First-principles data

PBE0@PBE gives LiNaSe (F-43m) (biaxially strained by -2.25% in the (001) plane) a calculated min. direct gap of 4.123 eV.